formula, space group, theory, result
Mg5MnSe6, C2/m, DFT-r2SCAN, "rms displacement at 298 K (Mg, a) 0.106 Å; rms displacement at 298 K (Mg, b) 0.106 Å; rms displacement at 298 K (Mg, c) 0.107 Å; rms displacement at 298 K (Mn, a) 0.108 Å; rms displacement at 298 K (Mn, b) 0.108 Å; rms displacement at 298 K (Mn, c) 0.109 Å"
Al2AsSb, "P-4m2, tetragonal", r2SCAN and r2SCAN+rVV10, largest Pockels coefficient 1.27 pm/V; largest n3r 36.4 pm/V; largest n3r over the permittivity along the field 3.29 pm/V